DFT results

Cu solute atom at the [001] symmetric tilt Σ5 (210) grain boundary in face-centred cubic Ir, substitutional at the most open Ir site, one solute per 0.83 nm²
functional: r²SCAN
remark: this method missed its lab check
dopant or impurity segregation energy, bulk Ir substitutional site as zero (negative if trapped): -0.09 eV